Calculated properties

crystal & case & theory & remark & quadrupole coupling C_Q of ¹⁷O [MHz] \\
\hline
low-density a-InGaZnO$_{4}$ model with ρ = 5.24 g·cm⁻³ & O atom (bonded to 2 In, 1 Ga and 1 Zn at 1.90 to 2.35 Å), no defects, quench #7 & LAK on r2SCAN geometries & such values missed their lab check; a learned potential made the glass & 4.49 \\